Computed values

compound; space group; case; measured; theory; remark; result
InGaZnO4 (amorphous, quench rate = 270 K/ps); -; O atom (bonded to 2 In and 2 Zn at 1.98 to 2.25 Å), pristine, quenched model 6; -; LAK on r²SCAN geometries; "such values missed their lab check; a learned potential made the glass"; quadrupole coupling C_Q of ¹⁷O -2.32 MHz
the gas-phase dissociative electron attachment e⁻ + AsMe2(iPr) → AsMe(iPr)⁻ + CH3; -; -; -; CCSD(T)//ωB97X-D3(BJ); not checked against measurements; thermochemical threshold energy at 0 K 1.92 eV
clean (100) surface of TiN; -; "bis(ethylcyclopentadienyl)ruthenium adsorbed on a full inhibitor layer of acetic acid (bound by AcOH → C2H3O2* + ½ H2; 5.6 per nm²), supercell area 1.78 nm², p_gas = 10 Pa"; -; transition-state theory on r²SCAN+rVV10; "not checked against measurements; with estimated vibrations"; log10 of the equilibrium fractional coverage by the intact molecule, ignoring reactions (250 °C) -9.2
β-Si3N4(0001) surface with 6.0 NH2/nm² and 6.0 NH/nm²; -; "reaction N-H* + N-SiHCl2* → (N)2SiHCl* + HCl (later ligand exchange; following N-H* + SiHCl3 → N-SiHCl2* + HCl; the grafted Si is bonded to one NH of the surface), 1.50 nm² surface cell"; -; r²SCAN+rVV10; "this method missed its lab check on barriers; a higher saddle may lie on the way; the saddle covers only a later part of the step"; "activation barrier 1.27 eV; reverse barrier (from the adsorbed products) 0.31 eV; overall barrier (largest rise from any state to a later one, desorption included) 1.88 eV"
reaction Rh(NH2)2(g) + e⁻ → Rh(NH2)⁺(g) + NH2(g) + 2e⁻; -; -; -; CCSD(T)//ωB97X-D3(BJ); not checked against measurements; thermochemical threshold energy at 0 K 10.52 eV
romarchite (tin(II) oxide); -; P substituting for O; -; HSE06 + a hydrogenic model with r²SCAN's band mass; "an unsure finite-size correction; this method missed its lab check"; "transition level above valence band (0/-1) 0.11 eV; transition level below conduction band (0/-1) 0.23 eV"
single Ni atom on free-standing ML 1H-MoS2 with an in-plane S divacancy, both vacancies in the top face at adjacent sites; -; -; -; rev-vdW-DF2 on r²SCAN+rVV10 geometries; "not checked against measurements; the top is a crossing of two electronic states; assumes that the spin changes freely"; "barrier to pass through the sheet from where it lands (from above) 3.10 eV; barrier to pass through the sheet from where it lands (from below) 2.22 eV"
wurtzite AlN with Sc on 25% of the cation sites, with the dopants filling whole columns along c; -; stress-free, Al36Sc12N48 cell; -; LDA; -; longitudinal sound speed along c at open circuit 9.29 km/s
cobalt metal (Co); P63/mmc, hexagonal; (01-18) face, off-cut from (0001), not reconstructed; Co (phase not stated): work function 5 eV (clean surface in vacuum); RPBE on rescaled PBEsol geometries; not checked against measurements; work function 4.43 eV
one Nb atom on a free-standing trigonal-prismatic (1H) NbS2 monolayer missing one S atom from its upper face; -; -; -; RPBE on rev-vdW-DF2 geometries; "not checked against measurements; a trap on the path costs more to leave"; "barrier to pass through the sheet from where it lands (from above) 1.25 eV; barrier to pass through the sheet from where it lands (from below) 1.54 eV"
an O vacancy near the interface of amorphous Al2O3 on bixbyite In2O3(001); -; 1.2 Å into the amorphous Al2O3 from interface 1, total charge +1, reaction: H in the O vacancy → the vacancy + H on a nearby anion; -; HISS; "one path at one site in one model; may include a change elsewhere in the stack; not checked against measurements"; "forward barrier 1.50 eV; reverse barrier 0.52 eV; reaction energy (final less initial state) 0.98 eV"
monolayer H-MoTe2 on a polar monolayer of CuInP2S6; -; √3×√3 on 1×1 cells, rotated by 30°, the polar layer strained to fit, the polar layer's dipole away from H-MoTe2, which lies on its side without the Cu; -; rev-vdW-DF2 with spin-orbit coupling; not checked against measurements; "valence band maximum relative to the vacuum above (at Γ in the supercell's folded zone) -4.973 eV; share of the valence band maximum on layer 1 from the bottom 2 %; share of the valence band maximum on layer 2 from the bottom 98 %; conduction band minimum relative to the vacuum above (at Γ in the supercell's folded zone) -4.674 eV; share of the conduction band minimum on layer 1 from the bottom 88 %; share of the conduction band minimum on layer 2 from the bottom 12 %"